DFT results

[LDA] Co2Al5 (P63/mmc) (remark: doubtful: it includes the strain energy of another functional's geometry): formation energy = -0.5 eV per atom [measured: formation enthalpy = -294 kJ/mol (ε)]
[r2SCAN] MgLaZnIn2 (I-4m2), neutral In vacancy, 25-atom cell: mean outward shift of the defect site's first shell of neighbours = -0.409 Å, largest shift of a host atom = 0.799 Å
[HISS] Ir₃PtAl₄(110) (P4/mmm), t_film = 4.1 Å: theoretical band gap = 0.0 eV
[MS0] Rh₅Pt(110) (P4/mmm), t_film = 5.7 Å: theoretical band gap = 0.0 eV
[HSE06] Sc6PtSn2 (P31m), Cd substituting for Sn, 1 in 12: substitution energy = 1.3 eV
[optB88-vdW] Hf₂RuAu₆(001) (C2/m), t_film = 12.4 Å (remark: doubtful: it includes the strain energy of another functional's geometry): surface energy = 1.7 J/m²
[HSE06] Ti₂NbSn(110) (Ama2), t_film = 8.5 Å (remark: doubtful: it includes the strain energy of another functional's geometry): surface energy = 1.8 J/m²
[HSE06] Li₂TlAsI₆ (R3̄): lattice constant a = 7.337 Å, lattice constant c = 24.74 Å, density = 4.555 g/cm³, mean distance to the nearest neighbour = 2.949 Å, shortest distance between two atoms = 2.864 Å